Computed values

According to r2SCAN+rVV10 on rescaled r2SCAN geometries, C_i in Ir in Fm-3m (CH4/H2 atmosphere at 1 bar per gas, in the absence of compound formation) (remark: the same calculation in r2SCAN missed its lab check on heats of solution) has a log₁₀ ceq (dissolved C atoms per host atom, T = 100 °C) of -44.0, a log₁₀ ceq (dissolved C atoms per host atom, T = 400 °C) of -22.1 and a log₁₀ ceq (dissolved C atoms per host atom, T = 800 °C) of -11.7.